Calculations on the reaction B-C + CH3OH → B-OCH3 + H-C of one molecule with one B-C bond in SiBCN glass (H atomic fraction 8%, model stoichiometry Si28B24N54C8H10) (at one 1.64 Å bond picked for a low transition state, with the attacked B bonded to 1 N and 2 C, and the leaving C to 2 B and 2 Si at angles of 91°, 117° and 121° to the bond, in the product) with r2SCAN+rVV10 (remark: the glass is a bond-switching model; the molecule splits at another bond first) yield a partial charge of the attacked boron from Bader analysis of 2.14 e, a Bader charge of the leaving carbon of -2.05 e, a Bader charge of the molecule-derived O of -1.38 e and a Bader charge q(H) of the transferred atom of 0.03 e.

With r2SCAN+rVV10, we obtain for the reaction B-N + HCl → B-Cl + H-N of one molecule with one B-N bond in non-crystalline sp² BN (unreacted host alone, one representative scissile bond (1.46 Å), target B centre bound to 3 N, leaving-group N bound to 3 B at 121° and 129° to the scissile bond) (remark: the glass is a bond-switching model) a partial charge of the attacked boron from Bader analysis of 2.26 e and a Bader charge of the leaving nitrogen of -2.27 e.